First-principles data

## amorphous-phase InGaZnO4, O atom (bonded to 3 In and 1 Ga; 3.05 Å from the defect) at an O vacancy holding one H (charge +1; as H on metal; the missing O was bonded to 1 In, 1 Ga and 1 Zn; nearest metals Ga at 2.0 Å, In at 2.3 Å, Zn at 2.5 Å, Ga at 2.8 Å and Ga at 3.2 Å)
HSE06 on r2SCAN geometries results
remark: such values missed their lab check; a learned potential made the glass
¹⁷O quadrupolar coupling constant C_Q: 1.50 MHz